Calculated properties

hexagonal Hg₂STe (P6₃mc); PET-OMat-S (machine-learned potential) (remark: without LO-TO splitting); highest phonon wavenumber at q = 0 (without LO–TO splitting): 239 cm-1
rhombohedral Hf₃SSe₅ (R3), (0001) in-plane biaxial strain of -0.5%; r2SCAN+D3(BJ); ε_zz (z normal to the (0001) plane): 0.230 %
NaCl-type ZrB, with the lattice vectors of ZrC; PET-OMat-S (machine-learned potential); polycrystalline longitudinal sound velocity: 7.157 km/s; v_t (polycrystal): 3.401 km/s; Θ_D (elastic): 483.8 K
tetragonal Sc₂O₂Se (I4/mmm), at a pressure of 6 GPa; WC; volume: 13.7 Å^3/atom